Calculated properties

We ran r2SCAN+rVV10 on a shorted parallel-plate capacitor made of (0001)-oriented WZ ZnO and (111)-oriented, carbon-terminated TiC electrodes (8 cation planes thick, rock-salt TiC strained to fit the film, abrupt single-domain model, at the interface that the polarization points away from) (remark: not checked against measurements; the electrode is strained by up to 5.7%; an electrode reconstructed) and found that its surface density of contacts between the film's O and the electrode's Ti is 11.1 per nm², its shortest O(film)–Ti(electrode) distance is 1.97 Å, its interatomic distance averaged over O(film)···Ti(electrode) contacts is 1.97 Å, its surface density of contacts between the film's Zn and the electrode's Ti is 33.3 per nm², its shortest Zn(film)–Ti(electrode) distance is 3.25 Å and its interatomic distance averaged over Zn(film)···Ti(electrode) contacts is 3.27 Å.

When a shorted capacitor of polar (Pca21) Hf0.5Zr0.5O2 (001) between Ti(0001) electrodes (8 cation planes thick, ordered alloy, hcp Ti strained to fit the film, abrupt single-domain model, polarization counted from cubic fluorite, at the interface that the polarization points toward) is calculated with r2SCAN+rVV10 (remark: not checked against measurements; the film became distorted at an interface; the film reconstructed here), the surface density of contacts between the film's O and the electrode's Ti is 22.7 per nm², the shortest O(film)–Ti(electrode) distance is 2.04 Å, the interatomic distance averaged over O(film)···Ti(electrode) contacts is 2.17 Å, the surface density of contacts between the film's Hf and the electrode's Ti is 12.6 per nm², the shortest Hf(film)–Ti(electrode) distance is 2.90 Å and the interatomic distance averaged over Hf(film)···Ti(electrode) contacts is 3.22 Å.

We ran r2SCAN+rVV10 on a capacitor stack at 0 V (film: wurtzite Zn0.67Mg0.33O (0001), both electrodes: Ti-terminated TiB2 (0001)) (8 cation planes thick, ordered alloy with zigzag chains of the rarer cation, AlB2-type TiB2 strained to fit the film, single domain, at the interface that the polarization points away from) (remark: not checked against measurements; the electrode is strained by up to 7.3%; an interface reacted) and found that its surface density of contacts between the film's O and the electrode's Ti is 33.0 per nm², its shortest O(film)–Ti(electrode) distance is 2.13 Å, its interatomic distance averaged over O(film)···Ti(electrode) contacts is 2.14 Å, its surface density of contacts between the film's Zn and the electrode's Ti is 14.7 per nm², its shortest Zn(film)–Ti(electrode) distance is 2.63 Å and its interatomic distance averaged over Zn(film)···Ti(electrode) contacts is 2.78 Å.